According to r2SCAN+rVV10, the band of the Si-O stretch of OH bonded to Si (mixed with the bend of OH bonded to Si; motion of the slab's own bonds; 5 modes per cell) at the reacting site before the step O-H* + Hf(OEt)4 → O-Hf(OEt)3* + EtOH on (101) surface of α-cristobalite SiO2 with 4.9 Q³ silanols/nm² (in-plane cell area of 1.6 nm²) (remark: not checked against measurements) has a surface-normal component of the infrared intensity per cell of 370 km/mol.